Crystal & Space group & Case & Theory & Remark & Result \\
\hline
TaAuPtNi & I$\bar{4}$m2 & - & HSE & doubtful: it includes the strain energy of another functional's geometry & formation energy -0.3 eV atom⁻¹ \\
BaYNO & P4/mmm & - & DFT-LDA & without LO-TO splitting & highest Γ-point phonon frequency 407 1/cm \\
SrCaRh$_3$Mg & R3m & - & BEEF-vdW & - & theoretical electronic band gap 0.0 eV \\
Ag$_2$HgGeS$_3$Te & Cm & - & HSE & - & theoretical electronic band gap 0.9 eV \\
Pd3Cu2 & R-3m & at 8 GPa & HSE & without LO-TO splitting & highest Γ-point phonon frequency 257 1/cm \\
AgZnAsS$_4$ & I$\bar{4}$ & - & GW (G0W0 from r2SCAN) & - & theoretical electronic band gap 2.7 eV \\
NbSnSSe3 & P3m1 & - & r2SCAN+D3(BJ) & - & theoretical density 5.794 g cm⁻³; mean distance to the closest neighbouring atom 2.626 Å; a 3.565 Å; unit cell dimension c 12.51 Å; mean bond length between the Sn site and its 6 nearest neighbours 2.698 Å \\
NaTlInNbTe4 & I222 & - & LAK & doubtful: it includes the strain energy of another functional's geometry & formation energy -0.5 eV atom⁻¹ \\
RbAu3Te2 & P-3m1 & - & WC & doubtful: it relaxed to a cell whose proportions differ from the given one's by over 8%; without LO-TO splitting & highest Γ-point phonon frequency 216 1/cm \\
TlBiS$_2$ (thallium bismuth disulfide) & R$\bar{3}$m & P = 0.5 GPa & r²SCAN & - & minimum optical phonon frequency ω$_{min}$ at the Γ point (imaginary modes negative) 40.56 1/cm \\
ScFeB$_2$O$_6$ & R$\bar{3}$ & - & HSE & not the ground state & theoretical density 3.821 g cm⁻³; mean distance to the closest neighbouring atom 1.515 Å; a 4.687 Å; unit cell dimension c 14.97 Å; mean bond length between the Sc site and its 6 nearest neighbours 2.128 Å \\
MgPt$_3$S$_8$ & R$\bar{3}$m & - & rVV10 & - & mean atomic volume 20 A^3/atom \\
V$_6$WGe & Pm$\bar{3}$ & - & HSE & - & bulk elastic modulus 218 GPa \\
CaYB$_4$ & P6/mmm & - & revTPSS & - & formation energy -0.4 eV atom⁻¹ \\
Cs$_2$AgRhCl$_6$ & P$\bar{3}$m1 & ε$_{biax}$ = +1% in the (10$\bar{1}$0) plane & HSE & - & theoretical lowest direct band-gap energy E$_{dir}$ 2.640 eV \\
zircon-type gadolinium(III) arsenate & - & shear strain of +2.25% between the [110] and [001] directions & r²SCAN & - & minimum optical phonon frequency ω$_{min}$ at the Γ point (imaginary modes negative) 88.06 1/cm \\